First-principles data

Crystal, Symmetry, Case, Theory, Result
IrCo2Ag, R-3m, "(11-20) surface, 4.0 Å film", PBEsol, mean distance to the nearest neighbour 2.418 Å; distance between the film's outermost nuclei 2.923 Å; shortest distance between two atoms 2.158 Å
SrCoSi, No. 129, "(100) surface, 3.9 Å film", r2SCAN, mean distance to the nearest neighbour 2.394 Å; distance between the film's outermost nuclei 2.906 Å; shortest distance between two atoms 2.144 Å
HfZrNb2Sn2, No. 107, "(100) surface, 4.0 Å film", r2SCAN, mean distance to the nearest neighbour 2.828 Å; distance between the film's outermost nuclei 2.891 Å; shortest distance between two atoms 2.708 Å
Hf2RuRh, No. 225, "(110) surface, 9.1 Å film", r2SCAN, mean distance to the nearest neighbour 2.717 Å; distance between the film's outermost nuclei 6.976 Å; shortest distance between two atoms 2.619 Å
Hf6MoAl, No. 139, "(100) surface, 9.0 Å film", r2SCAN, mean distance to the nearest neighbour 2.834 Å; distance between the film's outermost nuclei 7.003 Å; shortest distance between two atoms 2.695 Å
RuAgO4, P-1, "(010) surface, 4.8 Å film", r2SCAN, mean distance to the nearest neighbour 1.795 Å; distance between the film's outermost nuclei 3.681 Å; shortest distance between two atoms 1.399 Å
BaZnGa, P63/mmc, "(11-20) surface, 8.7 Å film", r2SCAN, mean distance to the nearest neighbour 2.783 Å; distance between the film's outermost nuclei 6.739 Å; shortest distance between two atoms 2.444 Å
NbSe2Cl2, No. 2, "two-dimensional (2D) nanosheet, 2 layers", HSE06+D3, mean distance to the nearest neighbour 2.457 Å; height between the outermost atoms 11.02 Å; mean spacing of the layers 6.682 Å